Calculated properties

PBEsol predicts that NbOI2-type NbOFCl monolayer, F above / Cl below (relaxed from a polar start) (remark: not checked against measurements; another form is lower than the polar one) has a valence band maximum relative to the vacuum above of -6.340 eV and a conduction band minimum relative to the vacuum above of -5.931 eV.
HSE06 on r²SCAN+rVV10 geometries gives an antiparallel bilayer of MgBr2 on GaSe in AbbA BaC stacking (sites lettered from the bottom, anions in capitals, strained to a common lattice) (remark: not checked against measurements) a valence band maximum relative to the vacuum above (at 0.21 of the way from Γ to K) of -6.180 eV, a share of the valence band maximum on layer 1 from the bottom of 97 %, a share of the valence band maximum on layer 2 from the bottom of 3 %, a conduction band minimum relative to the vacuum above (at Γ) of -3.390 eV, a share of the conduction band minimum on layer 1 from the bottom of 98 % and a share of the conduction band minimum on layer 2 from the bottom of 2 %.